Formula  System  Method  Remark  Segregation energy from a substitutional site in bulk CoSi2 (negative if bound) (most stable site) [eV]
As in place of Si at the Σ3 (112)[1-10] symmetric tilt boundary of CaF2-structure CoSi2  area per solute atom of 1.04 nm²  RPBE  not checked against measurements  -0.22